First-principles data

With r2SCAN meta-GGA, we obtain for the (010) facet of ordered In0.75Ga0.25As0.5Sb0.5 in Cm (8.8 Å thick layer) a mean nearest-neighbour distance of 2.594 Å, a height difference between the highest and lowest nuclei in the film of 7.498 Å and a shortest interatomic contact of 2.424 Å.
With r2SCAN meta-GGA, we obtain for the (010) facet of orthorhombic PtSi in Pnma (3.6 Å thick layer) a mean nearest-neighbour distance of 2.428 Å, a height difference between the highest and lowest nuclei in the film of 2.615 Å and a shortest interatomic contact of 2.428 Å.